First-principles data

| Formula | Symmetry | Functional | Rigidity modulus [GPa] | Elastic modulus [GPa] |
|---|---|---|---|---|
| CaMg7Si8As16 | P1, triclinic | r²SCAN | 28 | 74 |
| TiCo6Al | Fm-3m, cubic | r²SCAN | 45 | 125 |